With SevenNet-0+D3(BJ) (machine-learned potential), we obtain for BiSbSe₃ (P2₁/m, no. 11) a ΔE relative to the R3m ordered structure (33% unlike pairs) of -5.728 meV/atom.